Calculated properties

[LAK on r2SCAN geometries] amorphous In-Ga oxide (In:Ga = 1:1), In atom (bonded to 6 O; 3.68 Å from the defect) at an O vacancy holding one H (charge +1; as H on metal; the missing O was bonded to 1 In and 2 Ga; nearest metals Ga at 1.6 Å, In at 2.1 Å, Ga at 2.1 Å, In at 3.5 Å and Ga at 3.7 Å) (remark: such values missed their lab check, which had only other elements; a learned potential made the glass): QCC C_Q for In-115 = -201 MHz
[binary-encounter-Bethe (BEB) theory on G0W0 levels//ωB97X-D3(BJ)] gaseous SiEt3, name: triethylsilicon (remark: not checked against measurements): total cross section for ionization by electron impact at 50 eV = 21.6 Å², total cross section for ionization by electron impact at 70 eV = 22.4 Å², total cross section for ionization by electron impact at 100 eV = 21.4 Å², total cross section for ionization by electron impact at 200 eV = 16.5 Å², total cross section for ionization by electron impact at 500 eV = 9.44 Å², total cross section for ionization by electron impact at 1000 eV = 5.67 Å²
[PBEsol ΔSCF on r2SCAN+rVV10 geometries] pristine (0001) facet of α-phase Al₂O₃, N atom (in C8H24N4Ta; bonded to 2 C and Ta; one of 2 alike) of reacted Ta(NMe2)5 (split into C8H24N4Ta (on Al and O) and C2H6N (on Al)), adsorbed at an areal density of 0.73/nm² (remark: not checked against measurements; other products may be lower): N 1s core-level shift referenced to N with 2 C neighbours and one Ta neighbour in Ta(NMe2)5 vapour, averaged over 5 such atoms = 0.98 eV
[LAK on r2SCAN geometries] amorphous In-Ga-Zn-O (In:Ga:Zn = 2:1:3), Zn atom (bonded to 3 O at 1.89 to 1.93 Å), no defects, quench #7 (remark: such values missed their lab check; a learned potential made the glass): C_Q(⁶⁷Zn) = 53.0 MHz
[LAK on r2SCAN geometries] amorphous In-Ga-Zn-O (In:Ga:Zn = 1:3:6), O atom (neighbours Ga at 1.82 Å (which has 4 O), Ga at 1.83 Å (3 O), Zn at 2.08 Å (4 O); 2.69 Å from the defect) at an O vacancy holding one H (charge +1; as H on metal; the missing O was bonded to 2 Ga and 1 Zn; nearest metals Ga at 1.8 Å, Ga at 1.8 Å, Zn at 2.6 Å, Zn at 3.2 Å and Ga at 3.4 Å) (remark: such values missed their lab check; a learned potential made the glass): oxygen-17 quadrupolar coupling C_Q = 5.47 MHz, electric-field-gradient (EFG) asymmetry η = 0.57
[r2SCAN+rVV10//rev-vdW-DF2] surface reaction Al(CH₃)₂Cl(a) → Al(CH₃)Cl(a) + CH₃(a) on Al-terminated Al₃Ti(110) with I preadsorbed at 6.4 atoms nm⁻², supercell area of 1.4 nm² (remark: the same calculation in rev-vdW-DF2 missed its lab check on clean surfaces' barriers; the surface itself rearranges; the layer rearranges into a lower form than its reference; an adsorbed state may be short-lived; the layer has a lower arrangement that the search missed; the barrier may be too high, as the path starts above the reactants' lowest state; counts from the reactant's rearranged layer; the top may be too high, as its layer is in a higher form than the reactant's; DFT didn't follow the whole path): activation energy (Ea) relative to the adsorbed reactant state = 1.88 eV
[HISS] V_N–2F complex near the interface of Si₃N₄ on the polar GaN faces, 1.2 Å deep in a-Si₃N₄ on Ga-face GaN (0001), interface 1 (remark: one site in one model; not checked against measurements): passivation energy ΔE_pass w.r.t. molecular F₂ at EF − E_VBM = Eg/2 in GaN (< 0 if exothermic) = -9.26 eV, passivation reaction energy (negative if exothermic) from 2 HF, releasing H2 (Fermi level at mid-gap of GaN) = -3.18 eV
[r²SCAN] amorphous In-Ga-Zn-O (In:Ga:Zn = 3:1:2), O atom (bonded to 4 In; 2.95 Å from the defect) at an O vacancy (charge +2; the missing O was bonded to 2 In, 1 Ga and 1 Zn; nearest metals In at 2.0 Å, Ga at 2.1 Å, In at 2.6 Å, Zn at 2.8 Å and Zn at 3.2 Å) (remark: such values missed their lab check; a learned potential made the glass; includes a lasting rearrangement of the glass): oxygen-17 quadrupolar coupling C_Q = 3.08 MHz, electric-field-gradient (EFG) asymmetry η = 0.71